First-principles data

A neutral missing Nb atom in TaNb2Mo2Si10 (Fmmm) (45-atom host supercell) was studied in hybrid DFT (HSE06), where its mean density of states in a window of roughly ±0.4 eV centred on EF equals 0.276 states/eV per atom.
Within r²SCAN+SOC, Ti5Ge2Sb (I4/mcm) is found to have a mean density of states in a window of roughly ±0.4 eV centred on EF of 0.945 states/eV per atom.
A neutral Sn vacancy in Pt5SnP (P4/mmm) (28-atom cell) was studied in hybrid DFT (HSE06), where its mean density of states in a window of roughly ±0.4 eV centred on EF equals 0.183 states/eV per atom.
A neutral Hf-on-V antisite in HfVMn4 (F-43m) (24-atom cell) was studied in DFT-PBEsol, where its mean density of states in a window of roughly ±0.4 eV centred on EF equals 1.387 states/eV per atom, its spin polarization near the Fermi level equals 8.77 %, its net spin magnetisation per cell equals 7.968 μ_B and its largest single-site spin moment (m_max) equals 0.586 μ_B.
A neutral missing Zr atom in HfZrTaSi6 (P2) (36-atom host supercell) was studied in TASK, where its mean density of states in a window of roughly ±0.4 eV centred on EF equals 0.288 states/eV per atom.
Within r²SCAN+SOC, Ba substituting for La in La2Cu2O5 (Pbam) (1 in 8) is found to have a mean density of states in a window of roughly ±0.4 eV centred on EF of 0.229 states/eV per atom.
Within HSE06+D3(BJ), a neutral Pt interstitial in TiSn2PtS8 (P2/m) (24-atom host supercell) is found to have a mean density of states in a window of roughly ±0.4 eV centred on EF of 0.023 states/eV per atom.
Sr2Pt4Zn3Ga (C222) was studied in hybrid DFT (HSE06), where its mean density of states in a window of roughly ±0.4 eV centred on EF equals 0.280 states/eV per atom.
Within r²SCAN+SOC, Ta3Nb2VC6 (C2/m) is found to have a mean density of states in a window of roughly ±0.4 eV centred on EF of 0.396 states/eV per atom.
Within r²SCAN+rVV10, Br substituting for S (site 4 of 4) in ZrMoS4 (P-3m1) (1 of 32 replaced) is found to have a mean density of states in a window of roughly ±0.4 eV centred on EF of 0.301 states/eV per atom.
Ir2Si (Pnma) was studied in OFR2, where its mean density of states in a window of roughly ±0.4 eV centred on EF equals 0.483 states/eV per atom.
Within DFT (r2SCAN), a neutral C interstitial in Hf6CN (P-31c) (32-atom host supercell) is found to have a mean density of states in a window of roughly ±0.4 eV centred on EF of 0.659 states/eV per atom.
Within DFT-PBEsol, La5Ga2 (Ibam) is found to have a mean density of states in a window of roughly ±0.4 eV centred on EF of 1.161 states/eV per atom.
A neutral missing Zn atom in IrRh6Zn (P4/mmm) (32-atom host supercell) was studied in DFT (LDA), where its mean density of states in a window of roughly ±0.4 eV centred on EF equals 1.164 states/eV per atom.
Within r²SCAN+SOC, Zr substituting for V in V4Cr3Ir (P4/mmm) (1 in 16) is found to have a mean density of states in a window of roughly ±0.4 eV centred on EF of 0.601 states/eV per atom.
A neutral missing Co atom (next to 5 Hf and 3 Zr) in Hf3ZrCo4 (R-3m) (32-atom host supercell) was studied in DFT-PBEsol, where its mean density of states in a window of roughly ±0.4 eV centred on EF equals 0.982 states/eV per atom, its spin polarization near the Fermi level equals -0.38 %, its net spin magnetisation per cell equals 6.39 μ_B and its largest single-site spin moment (m_max) equals 0.861 μ_B.
Br substituting for Cl in BaBi4O6Cl2 (I4/mmm) (1 of 4 replaced) was studied in r²SCAN+D3(BJ), where its mean density of states in a window of roughly ±0.4 eV centred on EF equals 0.123 states/eV per atom.
Within BEEF-vdW, a neutral Ta-on-Sn antisite defect in Ta2V3Sn (P63/mmc) (36-atom host supercell) is found to have a mean density of states in a window of roughly ±0.4 eV centred on EF of 1.022 states/eV per atom.
Within hybrid DFT (HSE06), CaPt4Ag (F-43m) (remark: doubtful) is found to have a mean density of states in a window of roughly ±0.4 eV centred on EF of 0.344 states/eV per atom.
Within DFT-PBEsol, Sn substituting for Sb in CoZnSb (F-43m) (1 of 8 replaced) is found to have a mean density of states in a window of roughly ±0.4 eV centred on EF of 0.732 states/eV per atom.
Within DFT-PBEsol, V substituting for Zr in rock-salt ZrN (Fm-3m) (3.7% V) is found to have a mean density of states in a window of roughly ±0.4 eV centred on EF of 0.326 states/eV per atom, a spin polarization near the Fermi level of 3.01 %, a net spin magnetisation per cell of 1.089 μ_B and a largest single-site spin moment (m_max) of 1.067 μ_B.
A neutral Ga interstitial in La5Pd2Ga (Fmmm) (32-atom host supercell) was studied in rev-vdW-DF2, where its mean density of states in a window of roughly ±0.4 eV centred on EF equals 1.011 states/eV per atom.
A neutral Zr-on-W antisite defect in ZrV4W (F-43m) (24-atom host supercell) was studied in TASK, where its mean density of states in a window of roughly ±0.4 eV centred on EF equals 1.265 states/eV per atom.
Hf3Nb3TiC7 (Cm) was studied in DFT-PBEsol, where its mean density of states in a window of roughly ±0.4 eV centred on EF equals 0.263 states/eV per atom.
Sc3Pt2Au (P4/mmm) was studied in OFR2, where its mean density of states in a window of roughly ±0.4 eV centred on EF equals 0.619 states/eV per atom.
Within hybrid DFT (HSE06), Pt5NiCu6 (Immm) (remark: doubtful: a missing or small moment may come from starting with too little spin, or none) is found to have a mean density of states in a window of roughly ±0.4 eV centred on EF of 0.460 states/eV per atom.
Within WC, Y2PdAg (P4/mmm) is found to have a mean density of states in a window of roughly ±0.4 eV centred on EF of 0.742 states/eV per atom.
Within DFT (LDA), Ag substituting for Ta (3-fold site) in ε-TaN (P-62m) (1 of 18 replaced) is found to have a mean density of states in a window of roughly ±0.4 eV centred on EF of 0.205 states/eV per atom.
Ge substituting for Si (next to 9 Ir and 1 Ni) in Ir3NiSi2 (Pmc21) (1 of 8 replaced) was studied in hybrid DFT (HSE06), where its mean density of states in a window of roughly ±0.4 eV centred on EF equals 0.399 states/eV per atom.
Ge substituting for Ni in rhombohedral perovskite LaNiO3 (1 of 8 replaced) was studied in optB88-vdW, where its mean density of states in a window of roughly ±0.4 eV centred on EF equals 0.296 states/eV per atom.
A neutral missing Si atom (4-fold site) in YIrPtSi2 (P4/nmm) (40-atom host supercell) was studied in hybrid DFT (HSE06), where its mean density of states in a window of roughly ±0.4 eV centred on EF equals 0.281 states/eV per atom.
Within DFT (LDA), Sn2PSe2 (C2/m) is found to have a mean density of states in a window of roughly ±0.4 eV centred on EF of 0.269 states/eV per atom.